DFT results

Ir$_{2}$PdNi(11$\bar{2}$0) slab in R$\bar{3}$m, 5.4 Å film / GGA-PBEsol / work function 5.15 eV
Au$_{2}$Ag$_{3}$Zn$_{6}$, slab model of the (001) surface, about 10 Å thick (on the ordered crystal's own axes) / r²SCAN / work function 4.54 eV